| Crystal | Symmetry | Case | Method | Remark | Result |
|---|---|---|---|---|---|
| Ti2MoCo6Ni3 | R3m | - | EAM (force field) | - | B0 145 GPa |
| C4H5NO4Se | P-1 | on the lattice of C4H5NO4S | DFT (LDA) | doubtful | effective mass of electrons 2.12 m₀ |
| Y3Pd2In3 | P-62m | - | DFT-PBEsol | - | average volume per atom 23 Å³ per atom |
| TaWV2C4 | C2/m | - | PET-OMat-S (machine-learned potential) | - | modulus of rigidity (Hill average) 174.6 GPa; VRH Young's modulus 436.8 GPa; Poisson's ratio from the Hill-averaged bulk and shear moduli 0.251; aggregate compressional wave velocity VP 7.010 km/s; vt (polycrystal) 4.044 km/s; Debye temperature from elastic wave velocities 620.4 K |
| GeCl2Br2 | C2/c | at 4.5 GPa | HSE06+D3 | - | computed minimum vertical band gap 4.527 eV |
| Ag12Sn3Au | Fmm2 | - | DFT-r2SCAN | - | crystallographic density Dx 10.41 g/cm^3; avg. NN distance rNN 2.922 Å; a 9.601 Å; lattice parameter b 11.91 Å; c lattice constant 10.30 Å; average nearest-neighbor distance at the 12-coordinate Sn site 2.977 Å |
| ZnHgMg2Te4 | R3m | - | DFT-PBEsol | - | enthalpy of formation -0.5 eV atom⁻¹ |
| In3Al4AsP6 | R3m | - | DFT-HSE06 | - | computed VBM–CBM gap 1.3 eV |